Q: What does r²SCAN+rVV10 give for the WN(0001) (P6̄m2)/Li₂Te(111) (Fm3̄m) interface?
A: The shortest interatomic distance across the interface is 1.95 Å and the interface dipole potential is 2.97 eV.

Task: estimate the r²SCAN result for Hf₃P (Cmcm).
Answer: signed distance to the hull of all other phases (positive above) 11 meV atom⁻¹ and DOS at the Fermi level 0.53 per eV per atom

Q: What does r²SCAN+rVV10 with HSE06 band edges give for Fm-3m Co2FeSi(111) on R-3m CdCl2(0001) (remark: this method failed a lab check: a barrier's change between two metals on one substrate)?
A: The ΦBn is 0.0672 eV and the ΦBp is 4.79 eV.

Task: estimate the r²SCAN result for a Zr₃NbO(110) slab (Pm3̄m).
Answer: surface energy σ 1.93 J m⁻²

Task: estimate the r²SCAN+rVV10 result for the TiC(100) (Fm3̄m)/FeSi(100) (P2₁3) interface.
Answer: shortest interatomic distance across the interface 1.89 Å and interface dipole potential 0.00492 eV

Task: estimate the r²SCAN+rVV10 with HSE06 band edges result for a NdOCl(001) (P4/nmm)/CdTe(100) (F4̄3m) heterostructure (remark: 4f levels left out).
Answer: VBO (NdOCl relative to CdTe) -2.99 eV and CBO (NdOCl relative to CdTe) 1.65 eV

Task: estimate the r²SCAN+rVV10 result for the Sn(100) (I4₁/amd)/ZnSe(110) (F4̄3m) interface (remark: this method failed a lab check: work of separation).
Answer: ideal work of separation 0.408 J m⁻²

Task: estimate the r²SCAN+rVV10 with HSE06 band edges result for a MgO(100) (Fm3̄m)/HfGeO₄(001) (I4₁/a) heterostructure.
Answer: VBO (MgO relative to HfGeO₄) 1.01 eV and CBO (MgO relative to HfGeO₄) 1.46 eV

Task: estimate the r²SCAN+rVV10 with HSE06 band edges result for Cu₃Al(100) (Pmmn)/BP(110) (F4̄3m) (remark: this method failed a lab check: a barrier's change between two metals on one substrate).
Answer: ΦBn 1.23 eV and ΦBp 0.717 eV

Task: estimate the r²SCAN+rVV10 with HSE06 band edges result for a MoO₃(100) (Pnma)/MoS₂(0001) (P6₃/mmc) heterostructure.
Answer: VBO (MoO₃ relative to MoS₂) -2.30 eV and CBO (MoO₃ relative to MoS₂) -0.544 eV

Task: estimate the r²SCAN+rVV10 result for the HfN(100) (Fm3̄m)/Nb(110) (Im3̄m) interface.
Answer: ideal work of separation 2.88 J m⁻², shortest interatomic distance across the interface 2.21 Å and Φ(HfN) − Φ(Nb) -2.48 eV

Q: What does r²SCAN+rVV10 give for the ScPt₃(100) (Pm3̄m)/CaS(100) (Fm3̄m) interface (remark: this method failed a lab check: work of separation)?
A: The ideal work of separation is 1.62 J m⁻².

Task: estimate the r²SCAN+rVV10 result for Ta4C2N (P-3m1).
Answer: enthalpy of formation -0.85 eV per atom

Task: estimate the r²SCAN+rVV10 with HSE06 band edges result for a CsCl(110) (Pm3̄m)/CsAu(110) (Pm3̄m) heterostructure.
Answer: VBO (CsCl relative to CsAu) -3.17 eV and CBO (CsCl relative to CsAu) 2.35 eV

Q: What does r²SCAN+rVV10 with HSE06 band edges give for Ti(0001) (P6₃/mmc)/BaZnO₂(0001) (P3₁21) (remark: this method failed a lab check: a barrier's change between two metals on one substrate)?
A: The ΦBn is 0.245 eV and the ΦBp is 3.74 eV.

Task: estimate the r²SCAN+rVV10 with HSE06 band edges result for a MoSe₂(0001) (P6₃/mmc)/InF₃(011̄2) (R3̄c) heterostructure.
Answer: VBO (MoSe₂ relative to InF₃) 4.94 eV and CBO (MoSe₂ relative to InF₃) -0.0945 eV